| Formula | Space group | Method | net magnetic moment μ [Bohr magnetons per atom] |
|---|---|---|---|
| RbLiBa2Th4CO3F12 | Cmmm | r²SCAN+rVV10 | 0.00 |
| WLi2SiN4 | I-42m | r²SCAN+rVV10 | 0.00 |